Simulation summary

hydroxylated (101) face of α-cristobalite SiO2 with 4.9 OH nm⁻² present as single silanols, band of the Mo-O stretch of O bonded to Mo (one mode per cell) at the reacting site before the step O-MoOCl3* + H2O → O-MoOCl2(OH)* + HCl (earlier: MoOCl4 binds at O-H and loses Cl as HCl), 1.6 nm² per periodic cell by PBEsol (remark: not checked against measurements; rough, from few k-points) → per-cell infrared absorption intensity summed over x and y in the surface plane 78 km/mol